Computed values

Within optB86b-vdW, Ca2CdAs2 in Cmc21, No. 36 is found to have a density of 4.58 g/cm³ and an energy above competing phases of -47 meV/atom. Within r²SCAN, Sc32AlSb31 in Im-3m, No. 229 is found to have a density of 5.75 g/cm³, an energy above competing phases of 438 meV/atom, a cohesive energy of 3.97 eV/atom and a states at Fermi level of 1.05 per eV per atom. Within r²SCAN, BaZn2As2 in P-3m1, No. 164 is found to have a density of 5.76 g/cm³, an energy above competing phases of 40 meV/atom and a cohesive energy of 2.94 eV/atom. As measured, Nd6Ge3S14 (hexagonal, Dy6Ge2.5S14 type, P63) has a density of 4.91 g/cm³ (X-ray density). Nd6Ge3S14 in P3, No. 143 was studied in r2SCAN+rVV10, where its density equals 4.88 g/cm³ and its energy above competing phases equals -2 meV/atom. RhGa15Bi8P8 in C2, No. 5 was studied in r2SCAN+rVV10, where its density equals 6.44 g/cm³, its energy above competing phases equals 147 meV/atom and its cohesive energy equals 3.30 eV/atom. Within OFR2, Zr4C3N in R-3m, No. 166 is found to have a density of 6.76 g/cm³ and a states at Fermi level of 0.16 per eV per atom. Within r²SCAN, Y15CoO16(O2)8 in Cm is found to have a density of 5.21 g/cm³, an energy above competing phases of 50 meV/atom and a cohesive energy of 6.34 eV/atom. Within r2SCAN+rVV10, ReSb7As24Te48 in Cm, No. 8 is found to have a density of 6.00 g/cm³, an energy above competing phases of 45 meV/atom and a cohesive energy of 2.76 eV/atom.